First-principles data

Q: What does r2SCAN0 give for tetragonal Li2MgF4 (space group P4122)?
A: The volume is 9.8 Å³/atom.

Task: estimate the r²SCAN result for triclinic NaPb2PdF11 (space group P1).
Answer: volume 14.8 Å³/atom

Q: What does r²SCAN give for monoclinic Cs2NaTaS4 (space group C2/c)?
A: The formation energy is -1.46 eV/atom.

Task: estimate the HSE06 result for CsMgF3 (space group Pm-3m).
Answer: calculated least direct gap 9.09 eV